First-principles data

trigonal Co₂Ni (No. 164) / vdW-DF-C09 / total magnetic moment per atom 1.28 Bohr magnetons per atom